First-principles data

We ran DFT-HSE06 on the Nb-Si pair (Nb_Hf–Si_Hf) in monoclinic HfO2 in P21/c, no. 14 (charge -1, spin 1, about C1 symmetry, nucleus: Si with 5 O at 1.69 to 1.86 Å, part of the defect, 3.26 Å from the atom with the most spin) and found that its atomic spin population (Voronoi partitioning) is 0.019 electrons, its s-projected spin magnetization within the atom's PAW sphere is 0.009 electrons and its p-orbital spin population in the atom's PAW sphere is 0.006 electrons. We ran DD-PBE0 on HSE06 geometries on a Se-for-C substitution in 4H-SiC (4H polytype, charge +1, spin 1/2, on the hexagonal site of C, about Cs symmetry, nucleus: Si with 4 C at 1.88 to 1.90 Å, 2.68 Å from the atom with the most spin) and found that its atomic spin population (Voronoi partitioning) is 0.054 electrons. When Bi on Si's site next to a vacancy of Si in diamond cubic Si in Fd-3m (charge +1, spin 1, about Cs symmetry, nucleus: Si with 3 Si at 2.34 to 2.36 Å and 1 Bi at 2.74 Å, 4.5 Å from the atom with the most spin, mean of 2 alike) is calculated with DFT-HSE06 (remark: the ground state is unsure), the atomic spin population (Voronoi partitioning) is 0.120 electrons, the s-projected spin magnetization within the atom's PAW sphere is 0.007 electrons and the p-orbital spin population in the atom's PAW sphere is 0.045 electrons.